DFT results

[hybrid DFT (HSE06)] Cd2SiTe4 in No. 121: calculated energy band gap = 2.35 eV